When Nb2TiSiC4 (P3m1) (+2.4% uniaxial strain along [11-20], other dimensions held) is calculated with GGA-PBEsol, the density of states within about 0.2 eV of the Fermi level is 0.404 states/eV per atom, the energy relative to the unstrained cell is 6.149 meV/atom and the uniaxial stress, positive in tension is 6.272 GPa.
When KHBr2 (C2/c) (on the lattice of KHI2) is calculated with GGA-PBEsol (remark: without LO-TO splitting), the highest zone-center phonon frequency is 1109 cm-1.
We ran optB88-vdW on Au2Al (No. 189) and found that its volume is 17 Å³/atom.
We ran GGA-PBEsol on HfNbRh6 (No. 123) and found that its density of states within about 0.2 eV of the Fermi level is 0.649 states/eV per atom, its shear modulus (Hill average) is 148.2 GPa, its Young's modulus (Hill average) is 374.5 GPa, its elastic constant C11 is 484.6 GPa, its elastic constant C12 is 113.9 GPa and its elastic constant C13 is 193.2 GPa.
We ran GGA-PBEsol on BaBTe3 (P1) and found that its density is 5.160 g/cm³, its mean distance to the nearest neighbour is 2.467 Å, its lattice constant a is 4.732 Å, its lattice constant b is 7.555 Å, its lattice constant c is 10.36 Å and its mean distance from the Te site to its first shell of neighbours is 2.246 Å.
In the lab, unstrained HgSe (F-43m) shows a band gap of 0.0 eV (zero-gap material). When HgSe (No. 154) (ε_[1-100] = -1.5%, uniaxial) is calculated with DFT-LDA, the theoretical band gap is 0.5 eV.
We ran SevenNet-0 (machine-learned potential) on Mg2Sn2P3Sb (C2) and found that its formation energy is -0.3 eV/atom.
When ScInTe3 (Cmc21) is calculated with r2SCAN+D3(BJ), the lowest optical phonon at the zone centre (negative if imaginary) is 32.59 cm⁻¹.
We ran r2SCAN meta-GGA on MgAl5 (No. 1) and found that its theoretical band gap is 0.0 eV.
When ordered W0.375Mo0.625 (No. 229) (in the unit cell of Nb3Mo5) is calculated with DFT-LDA, the density of states within about 0.2 eV of the Fermi level is 0.576 states/eV per atom.
We ran r2SCAN meta-GGA on CsK3GaI5 (No. 1) and found that its formation energy is -1.5 eV/atom.
We ran GGA-PBEsol on ordered InP0.6As0.2Sb0.2 (No. 160) and found that its volume is 28 Å³/atom.
When In3Al2N3As2 (No. 160) (at 1.5 gigapascals) is calculated with HSE06 hybrid DFT, the volume is 18 Å³/atom.
When NiCu2 (P-3m1) is calculated with EAM (force field), the volume is 12 Å³/atom.
We ran HSE06 hybrid DFT on Ga2Se2Te (No. 109) ([001] axis strained by +1%, remaining dimensions unchanged) and found that its theoretical smallest direct gap is 2.616 eV, its energy relative to the unstrained cell is 0.386 meV/atom and its uniaxial stress, positive in tension is 0.416 GPa.
When Co4GeSi (P4/mmm) (on the lattice of Pt4GeSi) is calculated with HSE06 hybrid DFT (remark: doubtful: the cell isn't fully relaxed), the density of states within about 0.2 eV of the Fermi level is 0.387 states/eV per atom, the spin polarisation near the Fermi level is -6.53 % and the largest spin moment on one atom is 1.864 μB.